DFT results

Within DFT (PBEsol), Hf5ZrC3O2 in P1 is found to have a mean atomic volume of 13 A^3/atom.
The (0001) surface of NpCl3 in P63/m (4.2 Å film) was studied in LDA+U+SOC (remark: doubtful: it includes the strain energy of another functional's geometry), where its γ<sub>surf</sub> equals 0.2 J m⁻².
a (0001)-oriented Au<sub>3</sub>AgSn<sub>3</sub> surface in No. 148 (11.5 Å thick film) was studied in hybrid DFT (HSE06), where its work function equals 4.3 eV.
A neutral Se vacancy defect (site 4 of 5) in Ti<sub>3</sub>Se<sub>5</sub> in No. 2 (32-atom simulation cell) was studied in DFT (r2SCAN), where its mean radial displacement of the defect's first coordination shell (positive outward) equals 0.283 Å and its maximum atomic displacement in the host lattice equals 0.408 Å.
Within HSEsol, PtPd<sub>6</sub>Au in No. 123 is found to have a density of states N(E) averaged over approximately E<sub>F</sub> ± 0.4 eV of 1.113 states/eV per atom.
Rh3Pt7 in C2/m was studied in DFT (PBEsol), where its K<sub>0</sub> equals 291 GPa.
The (100) surface of BaMgBiF in P4/nmm (9.3 Å film) was studied in PBEsol+D3 (remark: doubtful: it includes the strain energy of another functional's geometry), where its γ<sub>surf</sub> equals 0.8 J m⁻².
The neutral Cu interstitial in KB<sub>2</sub>SbO<sub>6</sub> in No. 148 (40-atom simulation cell) was studied in hybrid DFT (HSE06) (remark: doubtful), where its total spin moment per cell equals 0.000 μ_B and its largest on-site spin moment equals 0.000 μ_B.
Within DFT (PBEsol), an Ag atom occupying a Pd lattice site in BaPd<sub>2</sub>Cu<sub>3</sub> in No. 191 (1 out of 12) is found to have a substitution energy of 0.5 eV.
Within DFT (PBEsol), an In atom occupying a vanadium lattice site in pyrochlore Y<sub>2</sub>V<sub>2</sub>O<sub>7</sub> (1 out of 8) is found to have a density of states N(E) averaged over approximately E<sub>F</sub> ± 0.4 eV of 0.371 states/eV per atom, an electron spin polarization in an energy window around E<sub>F</sub> of 94.61 %, a total spin moment per cell of 6 μ_B and a largest on-site spin moment of 0.933 μ_B.
a (1 0 0)-oriented Sc<sub>4</sub>SiPS<sub>2</sub> surface in No. 119 (10.5 Å thick film) was studied in r²SCAN+rVV10 (remark: doubtful: it includes the strain energy of another functional's geometry), where its γ<sub>surf</sub> equals 0.9 J m⁻².
Cs<sub>2</sub>CaCl<sub>2</sub>IBr in No. 63 was studied in hybrid DFT (HSE06), where its electron effective mass m* equals 0.37 m_0.
a (0 1 0)-oriented TiMoAl<sub>2</sub> surface in No. 44 (6.3 Å thick film) was studied in DFT (PBEsol), where its γ<sub>surf</sub> equals 2.1 J m⁻².
The (010) surface of V2Se3 in P21/m (9.8 Å film) was studied in DFT (PBEsol), where its mean distance to the closest neighbouring atom equals 2.365 Å, its film thickness (nucleus to nucleus) equals 9.161 Å and its minimum distance between any two atoms equals 2.270 Å.
Within DFT (r2SCAN), a (1 0 0)-oriented HfWS<sub>4</sub> surface in No. 4 (16.9 Å thick film) (remark: doubtful: it includes the strain energy of another functional's geometry) is found to have a γ<sub>surf</sub> of 0.6 J m⁻².
Within SOGGA, a (1 0 0)-oriented CaRh<sub>2</sub>Ge<sub>2</sub> surface in No. 129 (6.3 Å thick film) is found to have a calculated band gap of 0.0 eV.
Within hybrid DFT (HSE06), MgVO<sub>3</sub> in No. 63 is found to have a lattice parameter along the a axis of 5.257 Å, a b-axis lattice constant of 10.08 Å, a c-axis lattice parameter of 5.217 Å, a mass per unit volume of 2.962 g cm⁻³, a mean distance to the closest neighbouring atom of 1.817 Å and a minimum distance between any two atoms of 1.633 Å.
SrMgTiPt<sub>2</sub> in No. 119 was studied in SevenNet-l3i5 (machine-learned potential), where its K<sub>0</sub> equals 79 GPa.
a (0 0 1)-oriented PtSeTe surface in No. 11 (13.6 Å thick film) was studied in rev-vdW-DF2 (remark: doubtful: it includes the strain energy of another functional's geometry), where its γ<sub>surf</sub> equals 0.8 J m⁻².
A (0 0 1) slab of zinc oxide (ZnO) in No. 61 (8.4 Å thick film) was studied in HSEsol, where its EA equals 4.2 eV. In the lab, ZnO (P63mc) shows an electron affinity of 4.2 eV (approximate value).
Within vdW-DF2, Au substituting for Cd (site 1 of 5) in Cd5ZnSe6 in P1 (1 in 10) (remark: doubtful: it includes the strain energy of another functional's geometry) is found to have a substitution energy of 2.4 eV.
Cs<sub>2</sub>Rh<sub>2</sub>SeS<sub>3</sub> in No. 8 was studied in r²SCAN+SOC (remark: doubtful: it includes the strain energy of another functional's geometry), where its energy of mixing ΔE<sub>mix</sub> (reference states: CsRhSe<sub>2</sub> and CsRhS<sub>2</sub>, both in space group R-3m) equals 6.925 meV atom⁻¹.
A neutral Pt vacancy defect (site 2 of 5) in Pt<sub>5</sub>SSe<sub>8</sub>Te in No. 156 (45-atom simulation cell) was studied in rev-vdW-DF2, where its density of states N(E) averaged over approximately E<sub>F</sub> ± 0.4 eV equals 0.338 states/eV per atom.
Within DFT (r2SCAN), Mg<sub>6</sub>FePd<sub>5</sub>In<sub>2</sub> in No. 12 (pair in the middle configuration) is found to have a lattice parameter along the a axis of 15.50 Å, a b-axis lattice constant of 8.939 Å, a c-axis lattice parameter of 8.929 Å and a minimum Fe–Fe separation of 4.476 Å.